First-principles data

Al2O3 on As-terminated GaAs(001), As atom (bonded to 2 Al at 2.42 to 2.47 Å and 2 Ga at 2.55 to 2.56 Å; 0.7 Å into the GaAs from the interface) in a stack | r2SCAN ΔSCF on HSE06 geometries (remark: atoms' shifts narrowly missed their lab check; one small model of the interface) | core-level As 3d binding-energy shift (relative to the mean line inside the GaAs) 0.29 eV
gas-phase dissociation Ru(allyl)(CO)2 → Ru(CO)2 + allyl | r2SCAN-D4//ωB97X-D3(BJ) (remark: not checked against measurements) | bond dissociation energy at 0 K 3.03 eV
gaseous CF2CHO | ωB97M-V//ωB97X-D3(BJ) (remark: not checked against measurements) | adiabatic electron affinity 1.66 eV
amorphous In-Ga-Zn oxide (In:Ga:Zn = 1:2:1), O atom (bonded to 1 In and 2 Ga; 2.74 Å from the defect) at an O vacancy holding one H (charge -1; as H on metal; the missing O was bonded to 3 Ga; nearest metals In at 1.6 Å, Zn at 1.7 Å, In at 2.6 Å, Ga at 2.7 Å and Zn at 3.9 Å) | HSE06 on r2SCAN geometries (remark: such values missed their lab check; a learned potential made the glass; metals trap two of the electrons, and in HSE06 such forms are almost never as stable as charge +1) | quadrupole coupling C_Q of ¹⁷O 5.48 MHz
(Mg, Nb) co-doped layered hexagonal GaN with 33.3% Mg and 16.7% Nb on the cation sites, layers held flat, unstressed, disorder represented by a single Ga24Mg16Nb8N48 quasirandom cell | DFT (PBEsol) (remark: the same calculation in HSE06 missed its lab check) | calculated band gap (counting any defect levels) 1.23 eV
the gas-phase reaction Cu(acac)(CNMe) → Cu(acac) + CNMe, CNMe: methyl isocyanide, acac: acetylacetonato | a collision-limit estimate on ωB97M-V//PBE0-D3(BJ) (remark: not checked against measurements) | log10 of an upper bound on the high-pressure rate constant in s⁻¹ (200 °C) 0.1 | log10 of an upper bound on the high-pressure rate constant in s⁻¹ (300 °C) 3.2 | log10 of an upper bound on the high-pressure rate constant in s⁻¹ (400 °C) 5.4
C (Fd-3m), Cu on C's site, in the growth that favours it most, with chemical potentials relative to the elements of 0 eV for Cu and 0.12 eV for C | r2SCAN with HSE06 band edges (remark: not converged with the cell's size; not checked against measurements) | formation energy with Fermi level at valence band top (charge +2) 7.91 eV | formation energy with Fermi level at valence band top (charge +1) 8.19 eV | formation energy with Fermi level at valence band top (charge 0) 9.26 eV | formation energy with Fermi level at valence band top (charge -1) 12.15 eV | formation energy with Fermi level at valence band top (charge -2) 16.30 eV | formation energy with Fermi level in mid gap 9.26 eV
amorphous phase of InGaZnO4 (270 K/ps quench), O atom (bonded to 1 In, 2 Ga and 1 Zn; to 1 In, 1 Ga and 1 Zn without the defect; 2.94 Å from the defect) at interstitial H (charge -1; as a hydroxyl; nearest metals Zn at 2.6 Å, In at 2.7 Å, In at 2.7 Å, In at 2.7 Å and In at 2.9 Å) | LAK on r2SCAN geometries (remark: such values missed their lab check; a learned potential made the glass; it may ionize in a larger cell; metals trap two of the electrons, and in HSE06 such forms are almost never as stable as charge +1) | quadrupole coupling C_Q of ¹⁷O -2.33 MHz
gas-phase reaction TiI4 + HCl → TiClI3 + HI | transition-state theory with Eckart tunneling on CCSD(T)//ωB97X-D3(BJ) (remark: the same calculation in ωB97M-V missed its lab check on rates; its basis overbinds saddles with such heavy atoms, so the barrier is probably too low) | log10 of the rate constant in cm³ molecule⁻¹ s⁻¹ (100 °C, high-pressure limit) -21.0 | log10 of the rate constant in cm³ molecule⁻¹ s⁻¹ (200 °C, high-pressure limit) -19.0 | log10 of the rate constant in cm³ molecule⁻¹ s⁻¹ (300 °C, high-pressure limit) -17.7 | log10 of the rate constant in cm³ molecule⁻¹ s⁻¹ (400 °C, high-pressure limit) -16.8
4-atom Au cluster on the unpassivated (001) surface of β-Mo2N-type tetragonal W2N, unreacted adsorbed state | r2SCAN+rVV10 (remark: this method missed its lab check; the slab's magnetism may be an artefact; the surface is metastable, as it has a lower form) | energy of the heaped or upright form less the flat-lying form 1.96 eV
[VF6]- in aqueous media, octahedral coordination, spin singlet | B3LYP-D4/C-PCM with 12 explicit outer waters | mean bond length from V to F 1.784 Å | number of hydrogen bonds donated to the outer waters 0.00 | number of hydrogen bonds accepted from the outer waters 3
crystalline germanium (Fd-3m) doped to 1.4×10²¹ cm⁻³ with substitutional aluminum (3.12 atomic percent), periodically repeated neutral dopants, lattice constants fixed at the undoped r2SCAN values, no SOC, L-point conduction band edge | LAK on r2SCAN geometries (remark: not checked against measurements) | number of free holes per dopant 1
gas-phase MoBr(CO)4 fragmentation yielding MoBr(CO)3 and CO | PBE0-D3(BJ)//ωB97X-D3(BJ) (remark: not checked against measurements) | bond dissociation energy at 0 K 1.17 eV
SeCl2 + Cl⁺ + 2e⁻ channel in the electron ionization of gas-phase SeCl3 | r2SCAN-D4//ωB97X-D3(BJ) (remark: not checked against measurements) | thermochemical threshold energy at 0 K 14.50 eV
aqueous conversion of [CrF(H2O)5]⁺ (octahedral, quintet) to [CrF(H2O)4]⁺ (square pyramidal, quintet), water in the balanced reaction taken as liquid | LC-ωPBE-D3(BJ)/SMD//B3LYP-D4 with no outer waters (remark: not checked against measurements) | standard Gibbs energy change at 25 °C -8.1 kJ/mol
SiFI2* dissociation to SiI2* + F* on Si-terminated RhSi(011), a MnP-type structure indexed with b < a < c | optB88-vdW//rev-vdW-DF2 (remark: not checked against measurements) | reaction energy (each species adsorbed separately) -0.49 eV
NbC (Fm-3m), Al migration by the vacancy mechanism, on C's site, paired with a vacancy of C | PBEsol on r2SCAN geometries (remark: the same calculation in r2SCAN missed its lab check; the ideal crystal is unstable in this method) | activation energy of diffusion at a fixed vacancy concentration 2.22 eV
the reaction CH3CH2C* → CH3CHC* + H* on Si-terminated C49-TiSi2(021) (axes a < c < b) | optB88-vdW//rev-vdW-DF2 (remark: not checked against measurements) | reaction energy (each species adsorbed separately) 0.33 eV
gaseous [CoI2]2 | ωB97M(2)//PBE0-D3(BJ) (remark: a ground state's spin is unsure) | energy of the septet relative to the singlet 4.8 kJ/mol
gas-phase reaction of Nb(SH) with a free electron to produce Nb and the SH⁻ anion | PBE0-D3(BJ)//ωB97X-D3(BJ) (remark: not checked against measurements) | thermochemical threshold energy at 0 K 1.35 eV
the gas-phase ion-pair formation e⁻ + FeH2 → FeH⁺ + H⁻ + e⁻ | B2GP-PLYP-D3(BJ)//ωB97X-D3(BJ) (remark: not checked against measurements) | thermochemical threshold energy at 0 K 9.76 eV
aqueous [Hf(H3SiO4)(OH)4(H2O)]⁻, octahedral, singlet, ligand bound by 1 O, protonated at O ×3; ligand, in any protonation state: silicate | B3LYP-D4/C-PCM with no outer waters | O-H bond length of the most positive H 0.971 Å | zero-point energy 314.9 kJ/mol | coordination number of Hf 6
naldrettite (Pd2Sb), r2SCAN-relaxed structure, a < c < b | r2SCAN meta-GGA | mean Fermi velocity 5.60 ×10⁵ m/s
elementary step cyclo[C(CH2CH3)(O)CHCCHCH]* + O* -> cyclo[C(CH2CH3)(O)CCCHCH]* + OH* on the Rh(211) surface | rev-vdW-DF2 | C-H distance in the transition state (breaking bond) 1.42 Å | H-O distance in the transition state (forming bond) 1.29 Å | magnitude of the transition state's imaginary frequency (rigid slab) 1661 cm-1 | net Bader charge on the adsorbate in the transition state -1.37 e | zero-point correction to the forward barrier -0.14 eV